{"formula": "(0001)-oriented β-Si3N4 with surface concentrations of 6.0 × 10¹⁴ OH/cm² and 6.0 × 10¹⁴ NH/cm²", "case": "C atom (in C12H33N4Zr; bonded to 2 H, N and C; C-N 1.49 Å, C-C 1.51 Å) of reacted Zr(NEtMe)4 (turned into C12H33N4Zr (with H from the slab, on O)), coverage 0.67 per nm²", "xc": "r2SCAN on r2SCAN+rVV10 geometries", "remark": "the surface is metastable, as it has a lower form; other products may be lower", "Bader charge of C (ground state) [e]": 0.30, "Bader charge of C (with the core hole, counting its charge) [e]": -0.78, "adsorbate's gain of Bader electrons with the core hole (which overstates the charge transfer)": 0.07}
{"formula": "hydroxyl-covered wurtzite-type ZnO(0001) bearing 5.6 bridge-bonded OH groups per square nanometer", "case": "C atom (in C4H10Ga; bonded to 2 H, C and Ga; one of 2 alike) of reacted GaEt3 (split into C4H10Ga (on O) and C2H5 (on Zn)), coverage 0.92 per nm²", "xc": "r2SCAN on r2SCAN+rVV10 geometries", "remark": "the slab has an unscreened polarization field; other products may be lower", "Bader charge of C (ground state) [e]": -0.32, "Bader charge of C (with the core hole, counting its charge) [e]": -1.16, "adsorbate's gain of Bader electrons with the core hole (which overstates the charge transfer)": 0.21, "range of the initial-state C 1s shifts over the like atoms (highest less lowest) [eV]": 0.08}
{"formula": "Mo(110) surface with a 1/2 ML (2×1) oxygen overlayer in threefold sites", "case": "C atom (in C8H21N2Si; bonded to 3 H and C; one of 4 alike) of reacted SiH2(NEt2)2 (split into C8H21N2Si (on O) and H (on Mo)), coverage 0.55 per nm²", "xc": "r2SCAN on r2SCAN+rVV10 geometries", "remark": "other products may be lower", "Bader charge of C (ground state) [e]": -0.01, "range of the initial-state C 1s shifts over the like atoms (highest less lowest) [eV]": 0.12}
{"formula": "additional C atom in a-Ru37Ta37N26", "case": "in one cell, at the highest saddle of the easiest endless path, with nearby atoms Ru 1.85, Ru 1.87, Ta 2.30, Ta 2.50, Ta 2.51 Å away", "xc": "r²SCAN", "remark": "a learned potential made the glass", "Bader charge of C [e]": -1.05, "rough partial volume of C [Å³]": 8.0, "largest displacement of a host atom (one of Ru) [Å]": 0.35}
{"formula": "hydroxylated m-ZrO2(-111) at a bridging OH coverage of 4.5 nm⁻²", "case": "C atom (bonded to 2 O and C) of intact adsorbed EtCOOH, coverage 0.75 per nm²", "xc": "r2SCAN on r2SCAN+rVV10 geometries", "remark": "at best metastable, as a reacted form is lower; a bond of the surface opens", "Bader charge of C (ground state) [e]": 1.64}
{"formula": "F-terminated Si(100)-(2×1) (one F per dimer atom)", "case": "C atom (in C2H6N; bonded to 3 H and N; one of 2 alike) of reacted HfCp(NMe2)3 (split into C9H17FHfN2 (with F from the slab, with no bond to the surface) and C2H6N (on Si)), coverage 0.85 per nm²", "xc": "r2SCAN on r2SCAN+rVV10 geometries", "remark": "other products may be lower", "Bader charge of C (ground state) [e]": 0.41, "Bader charge of C (with the core hole, counting its charge) [e]": -0.77, "adsorbate's gain of Bader electrons with the core hole (which overstates the charge transfer)": 0.16, "range of the initial-state C 1s shifts over the like atoms (highest less lowest) [eV]": 0.05}
{"formula": "bare Rh(111) surface", "case": "C atom (in CH3; bonded to 3 H, and to 3 Rh of the surface) of the adsorbed product of the step Pt(MeCp)Me3 → Pt(MeCp)Me2* + Me*, coverage 1.01 per nm²", "xc": "r2SCAN on r2SCAN+rVV10 geometries", "remark": "the product may have lower forms", "Bader charge of C (ground state) [e]": -0.40, "Bader charge of C (with the core hole, counting its charge) [e]": -1.16, "adsorbate's gain of Bader electrons with the core hole (which overstates the charge transfer)": 0.83}
{"formula": "bare Cu(111) surface", "case": "C atom (bonded to 3 H and C; one of 2 alike) of intact adsorbed SiH3(NEt2), coverage 1.14 per nm²", "xc": "r2SCAN on r2SCAN+rVV10 geometries", "Bader charge of C (ground state) [e]": -0.01, "range of the initial-state C 1s shifts over the like atoms (highest less lowest) [eV]": 0.08}
{"formula": "bare W(110) surface", "case": "C atom (bonded to 3 H and C; 4.2 Å above the adsorbate-free surface's top heavy atom) of intact adsorbed ZnEt2, coverage 0.88 per nm²", "xc": "r2SCAN on r2SCAN+rVV10 geometries", "remark": "at best metastable, as a reacted form is lower", "Bader charge of C (ground state) [e]": 0.05}
{"formula": "hydroxylated anatase TiO2(001), with 4.7 terminal OH per nm²", "case": "C atom (bonded to 2 H, N and C) of intact adsorbed BuNH2, coverage 0.78 per nm²", "xc": "r2SCAN on r2SCAN+rVV10 geometries", "remark": "the real surface's full reconstruction is left out; at best metastable, as a reacted form is lower", "Bader charge of C (ground state) [e]": 0.33, "Bader charge of C (with the core hole, counting its charge) [e]": -0.75, "adsorbate's gain of Bader electrons with the core hole (which overstates the charge transfer)": 0.13}
{"formula": "bare Al(111) surface", "case": "C atom (bonded to H, 2 C and Hf; one of 5 alike) of intact adsorbed HfCp(NMe2)3, coverage 0.91 per nm²", "xc": "r2SCAN on r2SCAN+rVV10 geometries", "remark": "the hole is probably overscreened in this small cell; a charge-transfer final state, so the main line may lie higher", "Bader charge of C (with the core hole, counting its charge) [e]": -1.29, "adsorbate's gain of Bader electrons with the core hole (which overstates the charge transfer)": 0.74}
{"formula": "hydroxylated (111) surface of bixbyite-type In2O3 with a bridging OH coverage of 3.4 nm⁻²", "case": "C atom (in C6H18N3Ti; bonded to 3 H and N; one of 6 alike) of the adsorbed product of the step O-H* + Ti(NMe2)4 → O-Ti(NMe2)3* + HNMe2, coverage 0.56 per nm²", "xc": "r2SCAN on r2SCAN+rVV10 geometries", "remark": "the product may have lower forms", "Bader charge of C (ground state) [e]": 0.29, "Bader charge of C (with the core hole, counting its charge) [e]": -0.81, "adsorbate's gain of Bader electrons with the core hole (which overstates the charge transfer)": 0.18, "range of the initial-state C 1s shifts over the like atoms (highest less lowest) [eV]": 0.60}
{"formula": "bare (10-10) face of AlN", "case": "C atom (in C2H5; bonded to 2 H and C, and to Al of the surface) of reacted AlEt3 (split into C4H10Al (on Al and N) and C2H5 (on Al)), coverage 1.08 per nm²", "xc": "r2SCAN on r2SCAN+rVV10 geometries", "remark": "other products may be lower", "Bader charge of C (ground state) [e]": -0.55, "Bader charge of C (with the core hole, counting its charge) [e]": -1.25, "adsorbate's gain of Bader electrons with the core hole (which overstates the charge transfer)": 0.20}
{"formula": "α-cristobalite SiO2(101) with 4.9 single silanols per nm²", "case": "C atom (in C8H21N2Sn; bonded to 3 C and Sn) of the adsorbed product of the step O-H* + Sn(tBu)(NMe2)3 → O-Sn(tBu)(NMe2)2* + HNMe2, coverage 0.61 per nm²", "xc": "r2SCAN on r2SCAN+rVV10 geometries", "remark": "the product may have lower forms", "Bader charge of C (ground state) [e]": -0.25, "Bader charge of C (with the core hole, counting its charge) [e]": -1.12, "adsorbate's gain of Bader electrons with the core hole (which overstates the charge transfer)": 0.11}
{"formula": "bare MgO(100)", "case": "C atom (bonded to 3 H and C; one of 2 alike) of intact adsorbed iPrOH, coverage 0.71 per nm²", "xc": "r2SCAN on r2SCAN+rVV10 geometries", "Bader charge of C (ground state) [e]": -0.01, "Bader charge of C (with the core hole, counting its charge) [e]": -1.08, "adsorbate's gain of Bader electrons with the core hole (which overstates the charge transfer)": 0.08, "range of the initial-state C 1s shifts over the like atoms (highest less lowest) [eV]": 0.07}
{"formula": "bare Ta(110) surface", "case": "C atom (in C8H13Pt; bonded to H and 2 C, and to 3 Ta of the surface) of reacted Pt(MeCp)Me3 (split into C8H13Pt (on Ta) and CH3 (on Ta)), coverage 0.81 per nm²", "xc": "r2SCAN on r2SCAN+rVV10 geometries", "remark": "other products may be lower", "Bader charge of C (ground state) [e]": -0.56, "Bader charge of C (with the core hole, counting its charge) [e]": -1.23, "adsorbate's gain of Bader electrons with the core hole (which overstates the charge transfer)": 0.78}